Se on N's site at the perfect basal screw dislocation in GaN (P63mc) (Burgers vector 1/3⟨11-20⟩, line along ⟨11-20⟩, core structure: shuffle set, in the middle of a six-membered ring, one defect per 12.7 Å of line) was studied in r2SCAN, where its shortest interatomic distance from Se in the bulk crystal (charge state +1) equals 2.32 Å and its Lowdin charge of Se, bulk defect in charge state +1 equals 0.02 e.
Se on Ti's site at the I2 stacking fault on (0001) in Ti (P63/mmc) was studied in r2SCAN (remark: this method probably overstates the magnetism), where its nearest-neighbor distance of Se on the site nearest the fault plane equals 2.844 Å, its distance between Se and its closest neighboring atom, far from the fault equals 2.855 Å and its relaxation volume far from the fault equals -4.8 Å3.